Computed values

formula  space group  system  theory  remark  result
In3Te4  R-3m, no. 166  -  optB86b-vdW  -  formation energy per atom -0.28 eV atom⁻¹
Fe2O5Sr3  Immm, no. 71  -  HSE06  -  theoretical energy band gap 2.15 eV
BaSb2Se4  P21/c, no. 14  -  r2SCAN  -  magnetization M 0.00 μ_B/atom
C4OTi5  R-3m, no. 166  (10-17) face  r2SCAN  -  surface energy σ 1.83 J/m²
Cu3P7Sn  P21/m, no. 11  -  HSE06  -  theoretical minimum direct energy gap 1.23 eV
TiNbC  P3m1  -  r2SCAN  the magnetic order is undecided  site magnetic moment (max.) 0.19 Bohr magnetons; magnetic polarization J 0.19 T; absolute value of the spin polarization at EF 43 %
Rh5SiV2  Pbam, no. 55  -  r2SCAN  -  site magnetic moment (max.) 1.10 Bohr magnetons; magnetic polarization J 0.00 T; absolute value of the spin polarization at EF 0.00 %; energy gain of the FM state over the most stable alternative spin configuration -8 meV per magnetic atom
BN2Ti4  P-1, no. 2  -  r2SCAN  -  modulus of rigidity 131 GPa; Young's modulus 328 GPa
BaCaGaF7  P2/c  -  r2SCAN  -  theoretical density 4.54 g/cm³; decomposition energy ΔEd (compound minus competing phases) -3 meV per atom; cohesive energy of the solid 5.06 eV atom⁻¹
NiP2Zr2  P63/mmc, no. 194  -  r2SCAN  -  formation energy per atom -1.42 eV atom⁻¹
Zr4GeN2  Cmcm  -  r2SCAN  -  theoretical density 7.09 g/cm³; decomposition energy ΔEd (compound minus competing phases) 71 meV per atom; cohesive energy of the solid 6.59 eV atom⁻¹; density of states at the Fermi level 0.40 per eV per atom
FKO10Si4Sr2  P21/c, no. 14  -  r2SCAN  -  theoretical density 3.21 g/cm³; decomposition energy ΔEd (compound minus competing phases) -8 meV per atom; cohesive energy of the solid 6.08 eV atom⁻¹
Cs12Hg11PbSb12Se36  Cm, no. 8  (001) face  r2SCAN  perhaps lowered by a distortion  surface energy σ 0.21 J/m²
Mn2Ta3  P4/mmm, no. 123  -  r2SCAN  -  theoretical density 14.52 g/cm³; decomposition energy ΔEd (compound minus competing phases) 24 meV per atom; cohesive energy of the solid 6.11 eV atom⁻¹; density of states at the Fermi level 0.34 per eV per atom
Zr15VO32  P1  -  r2SCAN+U  the magnetic order is undecided  magnetization M 0.02 μ_B/atom
AlIn2P3  I-4m2, no. 119  start: r²SCAN  G0W0 from r2SCAN  -  lowest direct QP gap from one-shot GW starting from r2SCAN 2.23 eV; offset of the smallest direct gap above the band gap in G0W0 starting from r2SCAN 0.00 eV